First-principles data

Li2TlCl3 in Immm by r²SCAN → formation energy -1.76 eV/atom
Rb2NaInICl3 in Pm by r²SCAN → formation energy -1.73 eV/atom